DFT results

With DFT-PBEsol, we obtain for AlSbP2F2 (No. 10) an average of the 4 shortest interatomic distances from the F site of 2.309 Å.